Formula, Symmetry, Case, Method, Result
tetragonal In5LiS4Se4, "P-42m, no. 111", +1% uniaxial strain along [110], PBEsol, "total energy per atom referenced to zero strain 0.371 meV atom⁻¹; σ (uniaxial, tension positive) 0.578 GPa"
monoclinic Si4Ta3Ti2, "P2_1/c, no. 14", -, r2SCAN+SOC, E_f -0.70 eV atom⁻¹